{"formula": "neodymium technetium oxide Nd6TcO12", "sg": "R-3", "xc": "r2SCAN", "density of states effective mass for electrons [m_0]": 6.9, "conduction band effective density of states N_c at room temperature [cm^-3]": 4.5e+20, "separation between the lowest conduction band and the next one of the same spin [eV]": 0.00, "spin splitting between the conduction band edges [eV]": 0.40, "effective mass of holes [m_0]": 10, "hole density-of-states effective mass [m_0]": 12}